Simulation summary

ordered Ta₀.₅Nb₀.₅N (P-6), Zr incorporated on the Ta sublattice (Zr_Ta) (3-fold site), 1 in every 9 substituted | DFT (PBEsol) (remark: doubtful: it includes the strain energy of another functional's geometry) | substitution energy: -0.8 eV
Ge3C5 (P-43m), As substituting for Ge, 1 in 24 | DFT (PBE) | substitution energy: 1.8 eV
Sn2S3Se (Imm2), As substituting for S (site 2 of 3), 1 in 12 | r2SCAN meta-GGA | substitution energy: 1.9 eV
alpha-trisilicon tetranitride, O incorporated on the N sublattice (O_N) (site 1 of 4), 1 in every 16 substituted | MACE-MPA-0 (machine-learned potential) | substitution energy: -1.6 eV
rutile vanadium(IV) oxide, W incorporated on the vanadium sublattice (W_V), 1 in every 8 substituted | DFT (PBE) | substitution energy: 0.7 eV
NaInSe2 (R-3m), As substituting for Se, 1 in 14 | SevenNet-l3i5 (machine-learned potential) | substitution energy: 1.5 eV
SbNbS₄ (P-6m2), Mo incorporated on the Nb sublattice (Mo_Nb), 1 in every 4 substituted | MACE-MPA-0 (machine-learned potential) (remark: doubtful: it includes the strain energy of another functional's geometry) | substitution energy: 0.7 eV
CdHgTe2 (P-4m2), Sb substituting for Te, 1 in 16 | rev-vdW-DF2 | substitution energy: 1.1 eV
W₂Mo₂SSe₇ (P3m1), Bi incorporated on the W sublattice (Bi_W) (site 2 of 2), 1 in every 6 substituted | DFT-LDA (remark: doubtful: it includes the strain energy of another functional's geometry) | substitution energy: 5.0 eV
MgZn₂O₃ (P3m1), Sb incorporated on the Mg sublattice (Sb_Mg) (site 2 of 2), 1 in every 6 substituted | PBE+D3 (remark: doubtful: it includes the strain energy of another functional's geometry) | substitution energy: 5.8 eV
NaCl-type protactinium mononitride, Y incorporated on the Pa sublattice (Y_Pa), 1 in every 27 substituted | r2SCAN meta-GGA | substitution energy: -0.3 eV
Ga₅BP₆ (P3m1), S incorporated on the P sublattice (S_P) (site 3 of 6), 1 in every 18 substituted | DFT-LDA | substitution energy: 0.2 eV
Cd3Zn3S4Se2 (P3m1), P substituting for S (site 1 of 4), 1 in 12 | DFT (PBE) | substitution energy: 2.2 eV
WSiC₂ (P3m1), B incorporated on the C sublattice (B_C) (next to 4 Si), 1 in every 16 substituted | rev-vdW-DF2 (remark: doubtful: it includes the strain energy of another functional's geometry) | substitution energy: 1.1 eV
CoNi₃Al₄ (Im-3m), B incorporated on the Al sublattice (B_Al), 1 in every 16 substituted | DFT (PBEsol) | substitution energy: 2.1 eV
CuInSTe (R3m), Pt incorporated on the Cu sublattice (Pt_Cu), 1 in every 7 substituted | SevenNet-0 (machine-learned potential) | substitution energy: -0.2 eV
NbWSe₃Te (P3m1), Ti incorporated on the Nb sublattice (Ti_Nb), 1 in every 4 substituted | PET-MAD-S 1.6 (machine-learned potential) (remark: doubtful: it includes the strain energy of another functional's geometry) | substitution energy: -0.5 eV
ordered Ga₀.₅Al₀.₅N (Cm), Si incorporated on the Al sublattice (Si_Al) (site 2 of 3), 1 in every 9 substituted | WC (remark: doubtful: it includes the strain energy of another functional's geometry) | substitution energy: 2.5 eV
15R-carborundum, P incorporated on the C sublattice (P_C) (site 1 of 5), 1 in every 20 substituted | PET-OMAD-S (machine-learned potential) | substitution energy: 1.6 eV
cadmium metastannate (R32), Bi incorporated on the Sn sublattice (Bi_Sn), 1 in every 6 substituted | r2SCAN meta-GGA (remark: doubtful: it includes the strain energy of another functional's geometry) | substitution energy: 2.5 eV
Zr₂CN (R-3m), B incorporated on the C sublattice (B_C), 1 in every 8 substituted | r²SCAN+SOC (remark: doubtful: it includes the strain energy of another functional's geometry) | substitution energy: 1.1 eV
MgAuGa (P31m), Ag incorporated on the Au sublattice (Ag_Au) (next to 6 Ga and 3 Mg), 1 in every 9 substituted | RPBE (remark: doubtful: it includes the strain energy of another functional's geometry) | substitution energy: 0.8 eV
WMoS₂Se₂ (P3m1), Ta incorporated on the W sublattice (Ta_W), 1 in every 4 substituted | PBE+D3(BJ) | substitution energy: -0.7 eV
Sr2HfTiO6 (I4/m), Ni substituting for Ti, 1 in 4 | BLYP (remark: doubtful: it includes the strain energy of another functional's geometry) | substitution energy: 8.5 eV